DFT results

Calculations on NaBiS2 (R-3m) with PET-OMat-S (machine-learned potential) yield a formation energy per atom of -0.75 eV per atom.

With rev-vdW-DF2, we obtain for ordered Hf0.5Zr0.5N (C2) an electronic DOS in a window of about ±0.4 eV centered on the Fermi energy of 0.313 states/eV per atom.

With GLLB-SC, we obtain for HfSe4Sn (P-3m1) a hole eff. mass (directional harmonic avg.) of 0.574 m_e.

With PET-OMat-S (machine-learned potential), we obtain for Ag3Co2PdSn2 (Pm) a bulk modulus K of 99 GPa.